{"formula": "amorphous In-Ga oxide (In:Ga = 1:5)", "case": "Ga atom (bonded to 4 O; 3.62 Å from the defect) at an O vacancy holding one H (charge -1; as H on metal; the missing O was bonded to 4 Ga; nearest metals Ga at 1.4 Å, Ga at 1.8 Å, Ga at 2.3 Å, Ga at 2.5 Å and Ga at 3.3 Å)", "xc": "r2SCAN meta-GGA", "remark": "such values missed their lab check; a learned potential made the glass; it may ionize in a larger cell; metals trap two of the electrons, and in HSE06 such forms are almost never as stable as charge +1", "⁷¹Ga NMR quadrupolar coupling parameter C_Q [MHz]": -21.3, "quadrupolar asymmetry parameter ηQ": 0.64}
{"formula": "silicon carbodiimide nitride", "sg": "Aea2", "case": "platinum incorporated on the silicon sublattice (PtSi)", "xc": "HSE06 hybrid DFT", "remark": "spin-orbit coupling matters here, and is left out; less sure for a partly filled d or f shell; the carriers may be the host's own; a charge may not be stable; the host's gap may be too narrow", "(3-/2-) triple acceptor level above the valence band [eV]": 4.64, "(3-/2-) triple acceptor level below the conduction band [eV]": 1.14, "(4-/3-) transition level above the valence band [eV]": 5.31, "(4-/3-) transition level below the conduction band [eV]": 0.47}
{"formula": "the aqueous cleavage of the Si-H bond of SiH(NH2)2-H (a cluster model of hydrogen-rich nitride or polysilazane) by water", "case": "3 further explicit waters, in pure water, associative path", "xc": "PBE0-D3(BJ)/SMD//B3LYP-D4", "remark": "this method missed its lab check; another path, with a much lower barrier, may be taken instead", "activation free energy at 25 °C (largest rise from the reactants or any earlier minimum) [kJ mol⁻¹]": 70.5, "log10 of the pseudo-first-order Eyring rate constant per bond in s⁻¹ at 25 °C in pure water": 0.4}
{"formula": "bare RuO2(110)", "case": "ordered monolayer of the sulfonic acid C8H18O3S (R-SO3H → RSO3* + H*, R = octyl, H* on a surface anion), 3.4 molecules per nm², 2 per cell", "xc": "optB88-vdW on rev-vdW-DF2 geometries", "remark": "this kind of calculation missed its lab check; r2SCAN+rVV10's magnetism here may be an artefact; such changes were mostly too negative; noisy by about 0.05 eV; without spin, though the layer may be magnetic", "ΔΦ [eV]": -0.11}
{"formula": "the aqueous oxidation of the Si-Ge bond of SiH(GeH3)2-GeH3 (a cluster model of SiGe) by ClO⁻", "case": "3 further explicit waters, etchant at 1 mol/L, multistep oxidation", "xc": "ωB97M-V/SMD//B3LYP-D4", "remark": "this method missed its lab check; only the oxidant's O transfer was searched, and its Cl transfer may be much faster; ωB97M-V's barriers for Ge and SiGe are far above those from measured etch rates", "gas-phase electronic term ΔE‡_gas of the Gibbs energy of activation at 25 °C [kJ mol⁻¹]": -69.5, "continuum solvation contribution to the Gibbs energy of activation at 25 °C [kJ mol⁻¹]": 69.6, "zero-point correction to the Gibbs free energy barrier at 25 °C [kJ mol⁻¹]": 6.5, "thermal enthalpy contribution to the Gibbs free energy of activation at 25 °C [kJ mol⁻¹]": -0.5, "entropic contribution (−TΔS‡) to the Gibbs free energy of activation at 25 °C [kJ mol⁻¹]": 59.4}
{"formula": "subsurface interstitial O under the Mo/Si-terminated tetragonal MoSi2(110) surface", "case": "O coverage 9.3 atoms/nm² (5 per cell), most weakly bound atom at its most stable subsurface site within 2.15 Å of the surface, the rest staying adsorbed", "xc": "BEEF-vdW on rescaled rev-vdW-DF2 geometries", "remark": "the same calculation in rev-vdW-DF2 missed its lab check on pure metals; metastable, as a structure with a displaced host atom lies lower", "relative energy (on-surface oxygen taken as zero) [eV]": 0.74}
{"formula": "amorphous In-Ga-Zn oxide (In:Ga:Zn = 2:1:3)", "case": "O atom (bonded to 2 In and 2 Zn; 3.29 Å from the defect) at an O vacancy (charge +2; the missing O was bonded to 2 In and 2 Zn; nearest metals In at 2.4 Å, In at 2.4 Å, Zn at 2.6 Å, Zn at 3.4 Å and Zn at 3.5 Å)", "xc": "r2SCAN meta-GGA", "remark": "such values missed their lab check; a learned potential made the glass", "¹⁷O quadrupole coupling C_Q (eQV_zz/h) [MHz]": 3.85, "quadrupolar asymmetry parameter ηQ": 0.75}
{"formula": "the gas-phase silylation Co(CH2CHCH2)(CO)3 + SiHCl3 → Co(SiCl3)(CO)3 + CH3CHCH2", "xc": "ωB97X-D3(BJ)", "remark": "an atom bridges the metal and another atom in the product", "molar reaction entropy ΔrS at T = 298 K and p = 1 bar [J/(mol K)]": 17.8, "ΔZPVE from reactants to products [kJ mol⁻¹]": 0.7}